Simulation summary

| formula | space group | system | theory | remark | result |
|---|---|---|---|---|---|
| Al₄Ag₃AuSr₂ | C222 | - | r²SCAN | - | electronic DOS in a window of about ±0.4 eV centered on the Fermi energy 0.451 states/eV per atom |
| (110) MnCrV₂ surface | Fm3̄m | d_slab = 6.1 Å | r²SCAN | - | work function φ 4.90 eV |
| Y2Ag2Mg3 | C2/m | - | r²SCAN | - | formation enthalpy -0.25 eV per atom |
| ordered CsKTe₀.₅Se₀.₅ | Imma | - | PET-OMat-S (machine-learned potential) | - | Hill shear modulus 4.62 GPa; Hill Young's modulus EH 12.33 GPa; largest normal-mode wavenumber at the simulation cell's Brillouin-zone center 144.6 cm^-1; energy of mixing ΔE_mix (reference states: CsKSe and CsKTe, both in space group P4/nmm) 7.311 meV/atom; Poisson's ratio (Hill) 0.335; vL (polycrystal) 2.352 km s⁻¹ |
| In₂Cs₄SeCl₉ | Cm | distant pair | HSE | doubtful | theoretical largest Eg near the Fermi energy 1.576 eV |
| Al₇Ga₂W₂ | C2/m | - | GGA-PBEsol | - | electronic DOS in a window of about ±0.4 eV centered on the Fermi energy 0.382 states/eV per atom; Hill shear modulus 48.12 GPa; Hill Young's modulus EH 127.4 GPa; Poisson's ratio (Hill) 0.324; vL (polycrystal) 5.288 km s⁻¹; isotropic aggregate VS 2.701 km s⁻¹ |
| WZrGe | Pnma | neutral Ge vacancy, simulation box of 24 atoms | GGA-PBEsol | - | electronic DOS in a window of about ±0.4 eV centered on the Fermi energy 0.477 states/eV per atom |
| Th₂NSbO | - | (100) surface slab, thickness ≈ 10 Å | HISS | - | work function φ 2.99 eV |
| MgAg8Sn2 | P-1 | neutral Ag vacancy (site 1 of 4), 33-atom cell | LDA | - | electronic DOS in a window of about ±0.4 eV centered on the Fermi energy 0.290 states/eV per atom |
| Al₅Co₂Rh₂Ru | P2/m | - | GGA-PBEsol | - | theoretical band-gap energy 0.00 eV |
| Zn₆IrCaBa | P3m1 | - | PET-OMat-S (machine-learned potential) | doubtful: the cell and its end members may not have kept one structure | energy of mixing ΔE_mix (reference states: Ca₂IrZn₆ and Ba₂IrZn₆, both in space group P3̄m1) 36.24 meV/atom |
| ZrPdIn5 | P4/mmm | neutral Pd vacancy, 28-atom cell, from the pure elements | MS-PBEl | doubtful: it includes the strain energy of another functional's geometry | ΔEf 1.54 eV |
| Lu3Al5O12 | Ia-3d | Ti substituting for Lu, 1 in 12 | GGA-PBEsol | - | net spin magnetisation per cell 1 Bohr magnetons; maximum local spin moment 0.786 Bohr magnetons |
| TiHf₄CN₄ | I4/m | neutral C antisite on the N site, pure-element reservoirs, 30-atom supercell | HSE | doubtful: it includes the strain energy of another functional's geometry | ΔEf 1.10 eV |
| Mg3Pd | P63/mmc | (11-20) surface, 9.2 Å film | HSE | - | work function φ 3.83 eV |
| (010) Cu₄Ag₃ surface | Cm | d_slab = 6.9 Å | r2SCAN+D3(BJ)-ATM+SOC | doubtful: it includes the strain energy of another functional's geometry | E_surf 1.55 J m⁻² |
| γ-AlTi | P4/mmm | - | HSE | - | electronic DOS in a window of about ±0.4 eV centered on the Fermi energy 0.578 states/eV per atom |
| (010) MnCaF₆ surface | C2/m | d_slab = 11.4 Å | GGA-PBEsol | - | E_vac − E_CBM 6.24 eV |
| tavorite-type HFeSO₅ | C2/c | neutral S vacancy, simulation box of 32 atoms | rMS-RPBEl | not the ground state | net spin magnetisation per cell 18 Bohr magnetons; maximum local spin moment 4.061 Bohr magnetons |
| (110) Zn₆Pd₅ surface | C2/m | d_slab = 10.5 Å | r2SCAN+D3(BJ) | - | E_surf 1.71 J m⁻² |
| (112̄0) ordered Hg₀.₂Zn₀.₈Se₀.₂Te₀.₈ surface | R3m | d_slab = 8.6 Å | HSE | - | ionisation energy 5.73 eV |
| Sn₃Te₂S₂ | C2/m | - | HSE | - | theoretical band-gap energy 0.00 eV |
| As₂Sb₂Te₃ | C2/m | - | r2SCAN+rVV10 | - | electronic DOS in a window of about ±0.4 eV centered on the Fermi energy 0.179 states/eV per atom |
| Rb3RhH6 | Fm-3m | (110) surface, 9.1 Å film | GGA-PBEsol | - | E_vac − E_CBM 1.83 eV |
| Ta2NbCN2 | P3m1 | P substituting for N (next to 6 Ta), 1 in 8 | MS-PBEl | - | electronic DOS in a window of about ±0.4 eV centered on the Fermi energy 0.417 states/eV per atom |
| Zr₃Hf₂YN₆ | P1̄ | neutral N self-interstitial, simulation box of 36 atoms | r²SCAN | - | maximum displacement of a host atom from its unrelaxed position 0.676 Å |
| Si₄C | Imm2 | neutral interstitial Cu atom, C-rich limit, 30-atom supercell | OFR2 | doubtful: it includes the strain energy of another functional's geometry | ΔEf 1.72 eV |
| BaSr2Ca3 | P4/mmm | (110) surface, 6.5 Å film | GGA-PBEsol | doubtful: the cells may differ in a second way, such as a distortion that only some of them made, so their differences needn't come from the stated change | work function φ 2.53 eV |
| AlGa₃NAs₃ | Pm | neutral Ga vacancy (site 3 of 3), pure-element reservoirs, 32-atom supercell | SevenNet-l3i5 (machine-learned potential) | - | ΔEf 1.36 eV |
| Ag₅La₄Ca | P4/mmm | - | PET-MAD-S 1.6 (machine-learned potential) | - | second-order elastic constant C44 15.98 GPa; Poisson's ratio (Hill) 0.398 |
| W2RuSe4 | P-1 | (010) surface, 13.2 Å film | HSE | - | theoretical band-gap energy 1.16 eV |
| (110) Pb₃Au surface | I4̄2m | d_slab = 8.5 Å | EAM (force field) | - | E_surf 0.43 J m⁻² |